Simulation summary

KMg4As3 [No. 166], on the lattice of KMg4Sb3 by MS2 → effective mass of electrons 0.12 mₑ
Al3As2Sb [No. 164] by DFT (LDA) → computed E_gap 0.00 eV
Sc3ZrPt2 [No. 123] by DFT-HSE06 → computed E_gap 0.00 eV
chalcopyrite copper aluminum disulfide [No. 122], +2.25% shear strain between [100] and [001] by PET-MAD-S 1.6+D3(BJ) (machine-learned potential) → energy difference ΔE with respect to the unstrained lattice 1.165 meV atom⁻¹, σ_shear 0.987 GPa
Nb5Pd [No. 123] by WC → average DOS within approximately ±0.2 eV of the Fermi level 1.096 states/eV per atom
Ca5Bi2OSe [P4/mmm] by DFT-PBEsol → incompressibility 49 GPa
Fe6CoPtNi4 [Amm2] by DFT-HSE06 (remark: doubtful: it includes the strain energy of another functional's geometry) → enthalpy of formation -0.18 eV per atom
CeRu2BP [Cmcm] by MACE-MPA-0 (machine-learned potential) → arithmetic mean of the Voigt and Reuss shear moduli 64.57 GPa, polycrystalline Young's modulus (Hill) 172.2 GPa, ν_H 0.334, isotropic aggregate V_P 5.616 km s⁻¹, speed of sound (shear waves, polycrystal) 2.804 km s⁻¹, Debye temperature Θ_D from the average sound velocity 375.4 K
SrIrCo [No. 74] by SevenNet-0 (machine-learned potential) (remark: without LO-TO splitting) → top zone-centre optical mode 179 1/cm
FePtNi4 [No. 65], +3% biaxial strain in the (100) plane by SevenNet-0 (machine-learned potential) → average volume per atom 12.0 Å³/atom
Ag5Al3 [No. 156] by DFT-PBEsol → arithmetic mean of the Voigt and Reuss shear moduli 34.09 GPa, polycrystalline Young's modulus (Hill) 92.48 GPa, C11 148.5 GPa, C12 93.59 GPa, C13 73.77 GPa, C33 189.8 GPa
K3TeO3F3 [No. 146] by DFT (LDA) → computed smallest direct gap 2.540 eV
ScTaPt4Ga2 [No. 187], at 6 GPa by DFT-PBEsol → average volume per atom 15.9 Å³/atom
Mn7Ga2O6 [C2/m] by DFT-r2SCAN → average volume per atom 12.3 Å³/atom
dinickel phosphide (Ni2P) [No. 140] by SCAN → average DOS within approximately ±0.2 eV of the Fermi level 0.557 states/eV per atom
CsHgAlCl6 [No. 149] by DFT-PBEsol → average volume per atom 31.4 Å³/atom
MoIrCo5Al [No. 38], -0.5% biaxial strain in the (100) plane by DFT-r2SCAN → unit cell dimension a 4.114 Å, b-axis lattice constant 5.078 Å, lattice constant c 8.844 Å, volumetric mass density 10.96 g/cm3, average nearest-neighbor distance 2.464 Å, distance from molybdenum to the closest atom in its first coordination shell 2.443 Å
Ca3HfSnO7 [No. 107] by DFT-PBEsol → average volume per atom 13.6 Å³/atom
CH7N7O4 [Pc] by MACE-MPA-0+D3(BJ) (machine-learned potential) (remark: doubtful: it relaxed to a cell whose proportions differ from the given one's by over 8%) → enthalpy of formation -0.38 eV per atom
WO3 [P4/nmm], +4.5% shear strain between [100] and [001] by DFT (LDA) (remark: doubtful) → reciprocal of the direction-averaged inverse hole effective mass 1.506 mₑ
SrB2S4 [Cccm] by DFT-r2SCAN → incompressibility 48 GPa
V6MoFe [Cmmm] by DFT-r2SCAN → enthalpy of formation -0.05 eV per atom
Sn4Si9C [No. 8] by DFT-r2SCAN → unit cell dimension a 17.01 Å, b-axis lattice constant 3.911 Å, lattice constant c 9.812 Å, volumetric mass density 4.043 g/cm3, average nearest-neighbor distance 2.303 Å, conventional unit cell angle β 111.4 deg
Sr2PdH4 [No. 139] by evGW0@r2SCAN → computed E_gap 1.26 eV